Calculated properties

formula, symmetry, method, E_f [eV/atom]
SnGa2Y5, I4/mcm, DFT-r2SCAN, -0.7
Ga4InAg3Sr2, P-4m2, DFT-r2SCAN, -0.4
ScNiCsBr6, P312, r2SCAN+U+rVV10, -1.5
Au6Cu5As, Immm, DFT-r2SCAN, 0.0
C3H7MnNO7, P2_12_12_1, r2SCAN+U+rVV10, -0.9
Be8Os3Ti, P3m1, DFT-r2SCAN, -0.4
C9H11N3O2, P-1, r2SCAN+rVV10, -0.2
NiCoMg, Imma, DFT-r2SCAN, -0.1
NiYAs, P-6m2, DFT-r2SCAN, -1.2
Bi3Ba6As, P2_1/c, r2SCAN+rVV10, -1.2
C9H3BCl4F2N2, P-1, r2SCAN+rVV10, -0.5
Nb3Hf, Cmcm, DFT-r2SCAN, 0.1
Li3Pu2ZrS6, C2/m, DFT-r2SCAN, -1.8
C16H15NO5S, P-1, r2SCAN+rVV10, -0.2
Pd5SrGe3, Cmcm, DFT-r2SCAN, -0.6
Sr2Ba, Pnma, DFT-r2SCAN, 0.0